| Compound | System | Functional | Remark | Nuclear quadrupole coupling constant C_Q of ¹⁷O [MHz] |
|---|---|---|---|---|
| amorphous InGaZnO4 | O atom (bonded to 2 In and 2 Zn; 3.43 Å from the defect) at interstitial H (charge -1; as H on metal; nearest metals Ga at 1.6 Å, Zn at 1.8 Å, Ga at 2.9 Å, In at 3.0 Å and Ga at 3.2 Å) | HSE06 on r2SCAN geometries | such values missed their lab check; a learned potential made the glass; usually not the lowest form at this charge | -3.61 |